When initially unpassivated tungsten (110) surface with bromine adsorbed to an areal density of 3.5 atoms/nm² (0.85 nm² cell) is calculated with r²SCAN+rVV10 (remark: this method missed its lab check on level shifts), the work function (WF) is 4.32 eV and the work function change relative to the unmodified surface is -0.61 eV.
When an adlayer of NH3 on the Al-terminated (10-11) surface of Ni2Al3 (1.21 nm² cell) is calculated with rev-vdW-DF2, the work function at a coverage of 0.8 per nm² is 3.27 eV, the mean atoms-in-molecules (Bader) net charge per adsorbate at 0.8 per square nanometre is -0.08 e, the work function at a coverage of 4.1 per nm² is 2.22 eV, the mean atoms-in-molecules (Bader) net charge per adsorbate at 4.1 per square nanometre is -0.18 e, the work function at a coverage of 5.8 per nm² is 2.31 eV and the mean atoms-in-molecules (Bader) net charge per adsorbate at 5.8 per square nanometre is -0.24 e.
When C/Rh(100) adlayer system with atomic C (1.16 nm² cell) is calculated with rev-vdW-DF2, the work function at a coverage of 6.9 per nm² is 5.80 eV, the mean atoms-in-molecules (Bader) net charge per adsorbate at 6.9 per square nanometre is -0.56 e, the work function at a coverage of 8.6 per nm² is 5.73 eV, the mean atoms-in-molecules (Bader) net charge per adsorbate at 8.6 per square nanometre is -0.54 e, the work function at a coverage of 10.3 per nm² is 5.68 eV and the mean atoms-in-molecules (Bader) net charge per adsorbate at 10.3 per square nanometre is -0.53 e.
When a free-standing 0.63 nm diameter [100] nanowire of Cu3Al in Pmmn (with the a axis shorter than b, 11 atoms per repeat, as Al3Cu8) is calculated with RPBE on rescaled r²SCAN geometries (remark: this method missed its lab check on elements' work functions), the WF is 3.86 eV.